compound & space group & system & theory & result \\
\hline
Ni$_3$Si$_{0.75}$Sn$_{0.25}$ & Pm-3m, No. 221 & disordered solid solution & DFT-r2SCAN & mean nearest neighbour distances (Ni–Si) 2.47 Å; mean nearest neighbour distances (Ni–Sn) 2.56 Å \\
hexagonal YGaO3 & P63cm & neutral Y vacancy, site 4b at 1/3 2/3 0.04, Y-rich & DFT-r2SCAN & formation energy 14.42 eV \\